{"compound": "monoclinic HfO₂", "space_group": "P2₁/c, monoclinic", "system": "Cr substitutional on Hf (CrHf), charge -1, 3 unpaired electrons, no free-carrier scattering, 1e20 defects/cm³, 300 K, relaxation-time approximation", "method": "HSE06 (partly with r2SCAN force constants) + T-matrix and Boltzmann transport", "remark": "the same calculation in r2SCAN missed its lab check on dopants that give free carriers; the defect's scattering is probably a little low; leaves out scattering by the defect's spin or reorientation; the host's anharmonic force constants fit less well than usual", "vibrational frequency below which modes carry 50% of the phonon heat flux [THz]": 2.2, "MFP at the 50% point of the phonon thermal conductivity accumulation function [nm]": 43}
{"compound": "NH₂ adsorbed on AlN(0001) with OH on 3/4 of the top Al atoms and H₂O on the remaining 1/4", "system": "coverage 1.00 per nm², intact", "method": "RPBE-D3//r2SCAN+rVV10", "remark": "not checked against measurements; the slab has an unscreened polarization field; the surface is metastable, as it has a lower form", "ΔE_ads (negative means binding) [eV]": -0.42}
{"compound": "Cl₂ on a fluorinated bixbyite Y₂O₃(111) slab with 3.1 F in bridging sites per nm²", "system": "coverage 0.52 per nm², reacted: split into Cl (on Y) and Cl (on O), 1 Cl-Cl bond opened", "method": "RPBE-D3//r2SCAN+rVV10", "remark": "not checked against measurements; other products may be lower", "reactive adsorption energy from the gas (negative if exothermic) [eV]": -1.65}
{"compound": "the reaction Rh(EtCp)(cod)* → Rh(cyclo[CH2CH2CHCHCH2CHCHCH])(EtCp)* + H* on Rh(111) precovered with 5.7 NH per nm²", "system": "1.57 nm² cell, cod: 1,5-cyclooctadiene", "method": "rev-vdW-DF2", "remark": "this method missed its lab check on clean surfaces' barriers", "activation barrier relative to the adsorbed reactant [eV]": 1.11}